Simulation summary

| Compound | Case | Method | Remark | Result |
|---|---|---|---|---|
| polar dissociation of an isolated IF₇ molecule to IF₆⁺ and F⁻ by electron impact | - | ωB97M-V//ωB97X-D3(BJ) | not checked against measurements | thermochemical threshold energy at 0 K 8.61 eV |
| α-cristobalite SiO₂(101) terminated by 4.9 non-geminal single silanol groups per nm² | reaction O-Mg(C5H5)* + H2O + H2O → O-Mg(OH)* + CpH + H2O (co-reactant's ligand exchange; following O-H* + MgCp2 → O-Mg(C5H5)* + CpH; the grafted Mg is bonded to one O and one OH of the surface), 1.63 nm² cell | ωB97M-V//r2SCAN+rVV10 with a CCSD(T) cluster correction | not checked against measurements | co-adsorption energy of both molecules before reaction (negative if bound) -1.86 eV; reaction energy (from the separated reactants to the separated products) -0.11 eV; reaction energy (from the separated reactants to the adsorbed products, before desorption) -1.60 eV; desorption energy of both gaseous products 1.49 eV |